Calculated properties

Li4Se8UY3 [R-3m, no. 166] by r2SCAN -> electron effective mass 0.51 m_e
CaCs2F6Sn [Fm-3m, no. 225] by r2SCAN -> electron effective mass 1.20 m_e
AmBrO5Te2 [I4/mmm, no. 139] by r²SCAN+rVV10 -> electron effective mass 8.90 m_e
CsNI [C2/m] by r²SCAN+rVV10 -> electron effective mass 4.60 m_e
NiS3O9 [Cc] by r²SCAN+U -> electron effective mass 7.10 m_e
F2IKPb [Cmcm, no. 63] by r2SCAN -> electron effective mass 0.81 m_e
Bi3FO4 [R-3m, no. 166] by r2SCAN -> electron effective mass 0.53 m_e
C7H16N6O3 [P-1, no. 2] by r²SCAN+rVV10 -> electron effective mass 1.80 m_e
Ba3SeTe2 [P-3m1, no. 164] by r²SCAN+rVV10 -> electron effective mass 0.40 m_e
F4H2O2Zn3 [Pnnm, no. 58] by r2SCAN -> electron effective mass 0.43 m_e
Li2PmS4Y [P2/m, no. 10] by r2SCAN -> electron effective mass 0.52 m_e
C16H21NO2 [P21, no. 4] by r²SCAN+rVV10 -> electron effective mass 3.90 m_e
CuNi3O4 [Cmmm, no. 65] by r²SCAN+U -> electron effective mass 2.70 m_e
EuK2O12P4 [I-4, no. 82] by r2SCAN -> electron effective mass 0.53 m_e
In2Na3NiO6 [C2/m, no. 12] by r²SCAN+U -> electron effective mass 7.80 m_e
HfHo2Rb2S6 [C2/m, no. 12] by r²SCAN+rVV10 -> electron effective mass 0.67 m_e
BiO6PdSb [P-31c, no. 163] by r2SCAN -> electron effective mass 1.50 m_e
CdF6FeTl2 [Immm, no. 71] by r²SCAN+U -> electron effective mass 0.57 m_e
rutile platinum dioxide by HSE06+SOC -> electron effective mass 0.34 m_e
TlWOCl4 [C2/m] by r²SCAN+U+rVV10 -> electron effective mass 1.60 m_e
C4H12N6 [P21/c, no. 14] by r²SCAN+rVV10 -> electron effective mass 1.70 m_e
VOF3 [P21/c] by r²SCAN+rVV10 -> electron effective mass 36.00 m_e
BiInNb2Rh2 [I-42d, no. 122] by r2SCAN -> electron effective mass 0.33 m_e
BiLiO7P2 [P21, no. 4] by r2SCAN -> electron effective mass 2.00 m_e